{"formula": "amorphous In-Ga-Zn oxide (In:Ga:Zn = 5:1:3)", "case": "Ga atom (bonded to 5 O; 3.75 Å from the defect) at interstitial H (charge -1; as a hydroxyl; nearest metals Zn at 2.4 Å, In at 2.6 Å, In at 2.7 Å, In at 2.7 Å and In at 2.8 Å)", "xc": "LAK on r2SCAN geometries", "remark": "such values missed their lab check; a learned potential made the glass; it may ionize in a larger cell; metals trap two of the electrons, and in HSE06 such forms are almost never as stable as charge +1", "C_Q(⁷¹Ga) [MHz]": -25.7}
{"formula": "wurtzite GaN with substitutional Zn (8.33% of cations) and substitutional O (8.33% of anions)", "case": "stress-free, one quasi-random Ga44Zn4N44O4 cell, single domain", "xc": "DFT (r2SCAN)", "remark": "the same calculation in r2SCAN+rVV10 missed its lab check", "piezoelectric charge constant d33 [pm/V]": 2.7, "piezoelectric charge constant d31 [pm/V]": -1.4, "piezoelectric charge constant d15 [pm/V]": -3.2, "substrate-clamped piezoelectric response d33,f along c [pm/V]": 1.99}
{"formula": "half-Heusler MgAuSn", "sg": "F-43m", "case": "r2SCAN structure", "xc": "LAK", "ballistic conductance per unit area across the (001) plane [×10¹⁵ S/m²]": 0.632, "ballistic conductance per unit area across the (110) plane [×10¹⁵ S/m²]": 0.617, "ballistic conductance per unit area across the (111) plane [×10¹⁵ S/m²]": 0.642}
{"formula": "amorphous Si3N4 film surface with NH2 and NH site densities of 4.3 and 4.3 nm⁻², respectively", "case": "reaction CH3O3S* + H2 → MeSO3H + H* at a full inhibitor layer of methanesulfonic acid (bound by MeSO3H + NH2* → CH3SO3* + NH3; 3.4 per nm²), 1.16 nm² cell, gas at 10 Pa", "xc": "transition-state theory on ωB97M-V//r2SCAN+rVV10", "remark": "r2SCAN+rVV10 missed its lab check on layers' densities and losses; its edge-sharing tetrahedra may be unusually reactive; one patch of a glass that a learned potential made; the loss may only thin the layer; the slab has a lower form", "log10(net TOF / s⁻¹) at 150 °C, without competing reactions": -25.2, "log10(net TOF / s⁻¹) at 250 °C, without competing reactions": -20.0, "log10(net TOF / s⁻¹) at 350 °C, without competing reactions": -16.5, "log10(net TOF / s⁻¹) at 450 °C, without competing reactions": -13.9}
{"formula": "m-ZrO2", "case": "substitutional S on the O site (SO), on the O site with 3 Zr neighbours at a mean 2.09 Å, net spin 1 μB at charge +3 and 0 μB at charge +2, in a metastable form at charge +2", "xc": "hybrid DFT (HSE06)", "remark": "it has rearranged away from the named sites; one charge is never the lowest (negative U); the host also self-traps holes; such barriers missed their lab check, and real ones can be far lower", "height of the crossing point above the initial-state minimum in the configuration coordinate diagram, hole capture at q = +2 [eV]": 0.00, "hole capture barrier from Marcus theory (initial charge state +2) [eV]": 0.00}
{"formula": "Sc-doped polar orthorhombic Hf0.5Zr0.5O2 (Pca2₁) with Sc on 6.25% of cation sites and charge-compensating vacancies on 1.56% of O sites", "case": "(001) film at -2% biaxial strain, one quasi-random Hf15Zr15Sc2O63 cell, uniform polarization reversal through the tetragonal structure", "xc": "DFT (PBEsol)", "remark": "the same calculation in r2SCAN+rVV10 missed its lab check; real films switch at far lower fields", "intrinsic coercive field from max. dE/dP along the path, forward switching [MV/cm]": 11.0, "Ec,int from the path's maximum slope, backward direction [MV/cm]": 10.6}
{"formula": "amorphous InGaZnO4 (cooled at 270 K/ps)", "case": "O atom (neighbours Zn at 1.93 Å (which has 4 O), Zn at 2.04 Å (4 O), Zn at 2.10 Å (3 O), In at 2.14 Å (5 O); 2.95 Å from the defect) at an O vacancy holding two H (charge 0; as two H on metals; the missing O was bonded to 3 Zn; nearest metals Zn at 1.6 Å, Zn at 2.1 Å, Zn at 2.3 Å, Zn at 3.1 Å and In at 3.7 Å)", "xc": "r2SCAN ΔSCF", "remark": "not checked against measurements; a learned potential made the glass", "ΔBE(O 1s) relative to the O mean in the defect-free film [eV]": 0.56}
{"formula": "bare CoSi2(111), ending in a Si-Co-Si trilayer", "case": "surface Co atom (bonded to 7 Si, and to Al of the adsorbate; 0.5 Å below the adsorbate-free surface's top heavy atom) beside reacted AlH3(NMe3) (split into C3H11AlN (on Co and Si) and H (on Co)), coverage 0.91 per nm²", "xc": "RPBE ΔSCF on r2SCAN+rVV10 geometries", "remark": "its lab check passed, but had no case like this; its calibration, in a metal, may not carry over; other products may be lower", "EB(Co 2p3/2) (EF = 0, calibrated to one experimental line) [eV]": 778.69}
{"formula": "Si(110):H with a single H on every topmost Si atom", "case": "surface Si atom (bonded to 2 Si, and to 2 F of the adsorbate; 1.1 Å above the adsorbate-free surface's top heavy atom) beside reacted F2 (split into 2 × F (on Si)), coverage 0.80 per nm²", "xc": "r2SCAN+rVV10", "remark": "other products may be lower", "length of the Si–Si bond [Å]": 2.37, "substrate–adsorbate bond distance d(Si–F) [Å]": 1.60}
{"formula": "non-crystalline Al2O3 carrying 7.2 fluorine atoms per nm² of surface", "case": "surface Al atom (bonded to F and 2 O, and to Cl of the adsorbate; 1.0 Å below the adsorbate-free surface's top heavy atom) beside intact adsorbed TaCl5, coverage 0.90 per nm²", "xc": "r2SCAN ΔSCF on r2SCAN+rVV10 geometries", "remark": "its lab check passed, but had no case like this; one small patch, and a learned potential made the glass; the surface is metastable, as it has a lower form; its calibration, in a metal, may not carry over; a bond of the surface opens", "Al 2p3/2 core ionization energy (relative to the vacuum level of the surface with no adsorbate, calibrated using one experimental peak) [eV]": 80.90}
{"formula": "V_O near the interface of an amorphous Al2O3 layer on bixbyite In2O3(001)", "case": "1.9 Å into the amorphous Al2O3 from interface 2, total charge +1, reaction: H in the O vacancy → the vacancy + H on a nearby anion", "xc": "hybrid DFT (HSE06)", "remark": "one path at one site in one model; not checked against measurements", "Ea (forward) [eV]": 2.19}
{"formula": "gas-phase reaction SbEt3 → SbHEt2 + C2H4", "xc": "r2SCAN-D4//PBE0-D3(BJ)", "remark": "not checked against measurements", "heat of reaction at 298 K (ΔH, negative if exothermic) [kJ mol⁻¹]": 112.3}
{"formula": "HfCuSi", "sg": "Pnma", "case": "r2SCAN structure, axes b < a < c", "xc": "LAK", "a-axis ρ₀λ figure of merit in the constant-mean-free-path approximation [×10⁻¹⁶ Ω m²]": 13.7, "resistivity–mean free path product for transport along b, constant-λ approximation [×10⁻¹⁶ Ω m²]": 21.3, "resistivity–mean free path product for transport along c, constant-λ approximation [×10⁻¹⁶ Ω m²]": 23.3, "resistivity times electron mean free path (same λ for all states, from the directional mean of the conductivity) [×10⁻¹⁶ Ω m²]": 18.4}
{"formula": "Mo", "sg": "Im-3m", "case": "interstitial sulfur atom at the 1/2⟨111⟩ screw dislocation, Burgers vector 1/2⟨111⟩, line along ⟨111⟩, one defect per 8.1 Å of line", "xc": "r2SCAN on PBEsol geometries", "remark": "this method missed its lab check in other metals", "Eb to the dislocation, positive if attractive [eV]": 3.64}
{"formula": "zinc blende GaAs", "sg": "F-43m", "case": "substitutional Hf on the Ga site (HfGa), charge +1, atom: As with 4 Ga at 2.45 to 2.46 Å, 4.7 Å from the defect", "xc": "PBEsol ΔSCF on r2SCAN geometries", "remark": "such values missed their lab check; one k-point can split like atoms by about 0.3 eV", "As 3d core-level binding energy shift from the defect-free crystal [eV]": 0.20}
{"formula": "(0001)-oriented GaN with an otherwise H-terminated surface and one Si in place of the nearest top atom of the same kind that is not bound to the reacting site", "case": "reaction NH3(g) + CH3* → NH2* + CH4(g) (exchange with a surface group; the molecule's H atom bonds to the surface group's C atom, and the rest of the molecule stays on the surface) at a surface Ga atom, H on three top atoms in four, a neighbouring Ga bears H, 1.05 nm² cell", "xc": "HSE06-D3(BJ)//r2SCAN+rVV10", "remark": "not checked against measurements", "reactant adsorption energy (negative if bound) [eV]": -1.96, "net reaction energy including product desorption, from separated reactants to separated products [eV]": -0.60, "E_rxn with the gaseous product still adsorbed, relative to the separated reactants [eV]": -0.64, "E_des of the gaseous product [eV]": 0.03}
{"formula": "Pt", "sg": "Fm-3m", "case": "in tension along [110], other stresses relaxed", "xc": "RPBE", "remark": "sensitive to the electronic smearing", "tensile stress (true) at 1% extension [GPa]": 1.10, "tensile stress (true) at 1.75% extension [GPa]": 1.60, "tensile stress (true) at 2.1% extension [GPa]": 1.77, "tensile stress (true) at 2.5% extension [GPa]": 1.88, "tensile stress (true) at 3.1% extension [GPa]": 1.96, "tensile stress (true) at 3.4% extension [GPa]": 1.97}
{"formula": "amorphous In-Ga-Zn-O (In:Ga:Zn = 1:1:2)", "case": "Zn atom (bonded to 4 O; 3.64 Å from the defect) at interstitial H (charge -1; as a hydroxyl; nearest metals Zn at 2.3 Å, In at 2.5 Å, In at 2.8 Å, Zn at 2.8 Å and Ga at 3.1 Å)", "xc": "LAK on r2SCAN geometries", "remark": "such values missed their lab check; a learned potential made the glass; it may ionize in a larger cell; metals trap two of the electrons, and in HSE06 such forms are almost never as stable as charge +1; includes a lasting rearrangement of the glass", "⁶⁷Zn NQCC (C_Q) [MHz]": 13.4}
{"formula": "gas-phase dissociative ionization e⁻ + BH2(tBu) → BH(tBu)⁺ (rearranged) + H + 2 e⁻", "xc": "ωB97M-V//ωB97X-D3(BJ)", "remark": "not checked against measurements", "thermochemical threshold at 0 K [eV]": 10.17}
{"formula": "Al substituting for Zr at the 180° domain wall on (100) in ferroelectric orthorhombic (Pca2_1) ZrO2", "case": "with the tetragonal pattern reversed and the polar layers in register, charge -1, defect at (0, 0, 0) of the non-polar parent's cell, one defect per 51 Å² of wall, wall moving with oxygen crossing the cation plane", "xc": "r2SCAN+rVV10", "remark": "not checked against measurements", "Eb of the pristine domain wall (same wall area) [eV]": 0.077}
{"formula": "wurtzite GaN doped with 33.3% In on the cation sites", "case": "(0001) film at -3% biaxial strain, one quasi-random Ga32In16N48 cell, single domain", "xc": "DFT (LDA)", "remark": "the same calculation in r2SCAN+rVV10 missed its lab check", "effective piezoelectric coefficient d33,f of a clamped film along the film normal [pm/V]": 1.59}
{"formula": "amorphous Ta2O5 with 4.7 OH per nm²", "case": "band of the bend of OH bonded to Ta (the 2nd highest in wavenumber of 3 such; 2 modes per cell), 1.3 nm² cell", "xc": "r2SCAN+rVV10", "remark": "one small patch, and a learned potential made the glass", "weight of the assigned motion in the band [%]": 73}
{"formula": "decomposition of adsorbed CH2C(O)CHC(CH2)O to adsorbed CH2C(O)CHCO and adsorbed CH2 on the Ni(111) surface", "xc": "RPBE//rev-vdW-DF2", "energy barrier for the surface reaction from the adsorbed initial state [eV]": 0.96}
{"formula": "gaseous Ge(GeH3)Cl3", "case": "name: trichloro(germyl)germane", "xc": "ωB97M-V without VV10//ωB97X-D3(BJ)", "permanent dipole moment [D]": 3.01}
{"formula": "C6H6 adsorbed on the Rh(111) surface", "xc": "optB88-vdW//rev-vdW-DF2", "remark": "the same calculation in rev-vdW-DF2 missed its lab check on binding energies; some starts fell apart, so it may be short-lived", "harmonic free energy of adsorption at 10 Pa and 200 °C [eV]": -0.93, "harmonic free energy of adsorption at 10 Pa and 300 °C [eV]": -0.65, "harmonic free energy of adsorption at 10 Pa and 400 °C [eV]": -0.39}
{"formula": "La5Ni6In11", "sg": "Cmmm", "case": "r2SCAN structure, axes c < a < b", "xc": "LAK + Boltzmann transport with a constant mean free path", "remark": "the same calculation in r2SCAN missed its lab check; so anisotropic that a polycrystal's value can lie far from the mean", "normal Hall coefficient at 295 K (low field along a, negative for n-type conduction) [×10⁻¹⁰ m³/C]": -3.98, "ordinary low-field Hall coefficient RH for B ∥ b at 295 K (negative for electrons) [×10⁻¹⁰ m³/C]": 15.9, "ordinary part of the weak-field Hall coefficient at 295 K for H//c (RH < 0 if electron-like) [×10⁻¹⁰ m³/C]": -16.5, "ordinary Hall effect (OHE) coefficient averaged over orientations at 295 K (weak field, negative for electrons) [×10⁻¹⁰ m³/C]": -1.53}
{"formula": "CO2 on clean Co(0001)", "case": "coverage 1.19 per nm², intact", "xc": "vdW-DF2", "remark": "the same calculation in r2SCAN+rVV10 missed its lab check", "adsorption energy (negative if bound) [eV]": -0.16}
{"formula": "aqueous [RuF4(OH)(H2O)]²⁻", "case": "octahedral, doublet", "xc": "B3LYP-D4/C-PCM with no outer waters", "largest harmonic vibrational wave number ν̃ [1/cm]": 3793}
{"formula": "the gas-phase ion-pair formation e⁻ + Ta(NMe2)4 → Ta(NMe2)3⁺ + NMe2⁻ + e⁻", "xc": "ωB97M-V//ωB97X-D3(BJ)", "remark": "not checked against measurements", "thermochemical threshold at 0 K [eV]": 8.14}
{"formula": "Cl-loss channel forming PbOCl⁻ in DEA to gaseous PbOCl2", "xc": "r2SCAN-D4//ωB97X-D3(BJ)", "remark": "not checked against measurements", "thermochemical threshold at 0 K [eV]": -1.29}
{"formula": "RuAl", "sg": "Pm-3m", "case": "(3 2 -1)-oriented surface, unreconstructed, vicinal to (110)", "xc": "r2SCAN+rVV10 on rescaled PBEsol geometries", "remark": "not checked against measurements; run without spin, though a magnetic state lies lower", "work function Φ [eV]": 4.72}
{"formula": "Si dangling bond backed by two O and one Si near the SiO2/Si(001) interface (model 2)", "case": "0.9 Å into the amorphous SiO2 from interface 1, total charge 0, reaction: Si• + NH3 → Si-NH2 + H", "xc": "DFT (r2SCAN)", "remark": "one path at one site in one model; the bonds that change differ from those named; the released atom ends up bonded, not free; the products have a lower arrangement; only H's modes are counted; not checked against measurements", "ZPE correction to the forward barrier (H) [eV]": -0.229, "change in forward barrier height due to zero-point energy, deuterated [eV]": -0.162, "zero-point energy correction to the reverse barrier for hydrogen [eV]": -0.105, "ZPE correction to the reverse activation energy (D) [eV]": -0.075, "ZPE correction to the reaction energy (H) [eV]": -0.124, "zero-point energy correction to the reaction energy, with deuterium [eV]": -0.088}